Simulation summary

| compound | symmetry | functional | result |
|---|---|---|---|
| Mn4Pt15Zn | P4/mmm | DFT (r2SCAN) | saturation magnetisation μ_0M_s 0.71 T; P(E_F) 21 % |
| PdCrO4 (palladium chromium oxide) | I41md, no. 109 | DFT (r2SCAN) | saturation magnetisation μ_0M_s 0.39 T; P(E_F) 100 % |
| ScFe2Si2 | I4/mmm | DFT (r2SCAN) | saturation magnetisation μ_0M_s 0.79 T; P(E_F) 7 % |
| protactinium tetrachloride | I41/a, no. 88 | r²SCAN+rVV10 | saturation magnetisation μ_0M_s 0.091 T |
| RbMn5S8 (rubidium manganese sulfide) | P1, no. 1 | DFT (r2SCAN) | saturation magnetisation μ_0M_s 0.17 T |
| LaY2Ni9 | R-3m | DFT (r2SCAN) | saturation magnetisation μ_0M_s 0.11 T; P(E_F) -39 % |
| PaNp2S3 (protactinium neptunium sulfide) | C2/m, no. 12 | DFT (r2SCAN) | saturation magnetisation μ_0M_s 0.31 T; P(E_F) -10 % |
| Zr2Fe3Sn intermetallic | P63/mmc, no. 194 | DFT (r2SCAN) | saturation magnetisation μ_0M_s 0.56 T; P(E_F) 4 % |
| TlBa2CuO5 (thallium barium copper oxide) | P4/mmm, no. 123 | DFT (r2SCAN) | saturation magnetisation μ_0M_s 0.027 T; P(E_F) -71 % |
| Ag2Mn2AlS6 (silver manganese aluminum sulfide) | C2/m, no. 12 | DFT (r2SCAN) | saturation magnetisation μ_0M_s 0.40 T; P(E_F) 100 % |
| Rb2CoV2O7 (rubidium cobalt vanadium oxide) | P-421m, no. 113 | r²SCAN+U | saturation magnetisation μ_0M_s 0.16 T |
| Cr2Se3 | P-1 | DFT (r2SCAN) | saturation magnetisation μ_0M_s 0.69 T; P(E_F) 100 % |
| Mo3Cr5 intermetallic | Cmmm, no. 65 | DFT (r2SCAN) | saturation magnetisation μ_0M_s 0.042 T; P(E_F) -4 % |
| Sr5Al2Bi | I4/mcm | DFT (r2SCAN) | saturation magnetisation μ_0M_s 0.089 T; P(E_F) 44 % |
| CoRh2Pt intermetallic | I-4m2, no. 119 | DFT (r2SCAN) | saturation magnetisation μ_0M_s 0.63 T; P(E_F) -7 % |
| Cs2CrTiS4 (cesium chromium titanium sulfide) | Fddd, no. 70 | r²SCAN+rVV10 | saturation magnetisation μ_0M_s 0.19 T |
| GdNiP (gadolinium nickel phosphide) | P63/mmc, no. 194 | DFT (r2SCAN) | saturation magnetisation μ_0M_s 1.64 T; P(E_F) 39 % |
| K3U2VTe6 (potassium uranium vanadium telluride) | C2/m, no. 12 | r²SCAN+rVV10 | saturation magnetisation μ_0M_s 0.23 T |
| CsBe2VCl8 (cesium beryllium vanadium chloride) | R-3, no. 148 | r²SCAN+U+rVV10 | saturation magnetisation μ_0M_s 0.083 T |
| LaSc4Si4 | P212121 | DFT (r2SCAN) | saturation magnetisation μ_0M_s 0.073 T; P(E_F) 31 % |
| Ce4O4Br3Cl | Amm2, no. 38 | r²SCAN+rVV10 | saturation magnetisation μ_0M_s 0.19 T |
| LiBa4Pu3O12 (lithium barium plutonium oxide) | C2/m, no. 12 | r²SCAN+U | saturation magnetisation μ_0M_s 0.11 T |
| TlNpSn2Cl8 (thallium neptunium tin chloride) | P-1, no. 2 | r²SCAN+U | saturation magnetisation μ_0M_s 0.12 T |
| Ni2CoTe3 (nickel cobalt telluride) | P21/m, no. 11 | r²SCAN+rVV10 | saturation magnetisation μ_0M_s 0.15 T; P(E_F) 33 % |
| Y2Mn7B3 (yttrium manganese boride) | P6/mmm, no. 191 | DFT (r2SCAN) | saturation magnetisation μ_0M_s 0.78 T; P(E_F) -55 % |
| CePuPBr2 | P3m1, no. 156 | r²SCAN+rVV10 | saturation magnetisation μ_0M_s 0.36 T; P(E_F) 31 % |
| Pb2GdAl3O8 (lead gadolinium aluminum oxide) | Pn-3m, no. 224 | DFT (r2SCAN) | saturation magnetisation μ_0M_s 0.38 T |
| Co3Ni intermetallic | P21/m, no. 11 | DFT (r2SCAN) | saturation magnetisation μ_0M_s 1.66 T; P(E_F) -57 % |
| Ni6InAs (nickel indium arsenide) | P4/mmm, no. 123 | DFT (r2SCAN) | saturation magnetisation μ_0M_s 0.038 T; P(E_F) -42 % |
| Ti3NbSn2 intermetallic | Cmmm, no. 65 | DFT (r2SCAN) | saturation magnetisation μ_0M_s 0.087 T; P(E_F) 30 % |
| Bi4CrS7 | C2/m | DFT (r2SCAN) | saturation magnetisation μ_0M_s 0.16 T; P(E_F) 90 % |
| La2CuZnSi2 | P-6m2 | DFT (r2SCAN) | saturation magnetisation μ_0M_s 0.042 T; P(E_F) -12 % |